{"formula": "Zr5Sb3As", "sg": "P63/mcm", "case": "Pb substituting for Sb, 1 in 12", "xc": "r2SCAN", "substitution energy [eV]": 0.7}
{"formula": "cubic Pt₇Ni", "sg": "Fm3̄m", "xc": "PBEsol", "density of states within about 0.4 eV of the Fermi level [states/eV per atom]": 1.438, "spin polarisation near the Fermi level [%]": -22.42, "largest spin moment on one atom [μB]": 0.919}
{"formula": "rutile lead dioxide", "case": "(110) surface, film thickness 3.5 Å", "xc": "r2SCAN", "mean distance to the nearest neighbour [Å]": 2.153, "distance between the film's outermost nuclei [Å]": 2.655, "shortest distance between two atoms [Å]": 2.144}
{"formula": "tetragonal YCo₂BGe", "sg": "I4mm", "xc": "r2SCAN", "energy of formation [eV/atom]": -0.5}
{"formula": "trigonal Cs₂LaLuS₄", "sg": "P3̄m1", "case": "Sr atom occupying a La lattice site (Sr_La), 1 in every 4 substituted", "xc": "LDA", "remark": "doubtful: it includes the strain energy of another functional's geometry", "substitution energy [eV]": 2.3}
{"formula": "tetragonal cadmium silicon phosphide", "sg": "I4̄2d", "case": "Se atom occupying a Cd lattice site (Se_Cd), 1 in every 10 substituted", "xc": "AM05", "remark": "doubtful: it includes the strain energy of another functional's geometry", "substitution energy [eV]": 1.9}
{"formula": "ZrInSn", "sg": "Cmcm", "case": "(001) surface, 10.4 Å film", "xc": "HSE06", "theoretical band gap [eV]": 0.0}
{"formula": "K2Cr2O7", "sg": "C2/c", "case": "W substituting for Cr, 1 in 8", "xc": "rSCAN", "remark": "doubtful: it includes the strain energy of another functional's geometry", "substitution energy [eV]": -2.0}
{"formula": "tetragonal CaMgCu", "sg": "P4/nmm", "case": "neutral C in an interstitial position (Cᵢ), vs. pure elements, 48 atoms/cell", "xc": "r2SCAN", "defect formation energy [eV]": 1.2}
{"formula": "monoclinic In₂Ga₂S₅Se", "sg": "C2", "case": "(100) surface, film thickness 9.3 Å", "xc": "PET-OMat-S (machine-learned potential)", "remark": "doubtful: the cells may differ in a second way, such as a distortion that only some of them made, so their differences needn't come from the stated change", "surface energy [J/m2]": -0.1}
{"formula": "Hf3Ge2", "sg": "P4/mbm", "xc": "HISS", "density of states within about 0.4 eV of the Fermi level [states/eV per atom]": 0.459}
{"formula": "orthorhombic WIr₂Co", "sg": "Ama2", "xc": "HSE06", "density of states within about 0.4 eV of the Fermi level [states/eV per atom]": 0.305, "spin polarisation near the Fermi level [%]": 19.20, "largest spin moment on one atom [μB]": 1.995}
{"formula": "rhombohedral Cu₇Al₆", "sg": "R3̄m", "case": "(101̄1) surface, film thickness 8.3 Å", "xc": "HSE06", "density of states within about 0.2 eV of the Fermi level [states/eV per atom]": 0.277}
{"formula": "cubic CrRh₃", "sg": "Pm3̄m", "case": "(111) surface, film thickness 8.6 Å", "xc": "PBEsol", "theoretical band gap [eV]": 0.0}
{"formula": "orthorhombic IrGaGe₂", "sg": "Cmcm", "xc": "r2SCAN+SOC", "volume [Å³/atom]": 17}
{"formula": "orthorhombic MnAu₂Sn₆", "sg": "Immm", "case": "(001) surface, film thickness 7.1 Å", "xc": "PBEsol+DMFT", "largest lasting moment of a d shell in the paramagnet [μB]": 2.696, "largest instantaneous moment of a d shell [μB]": 3.010}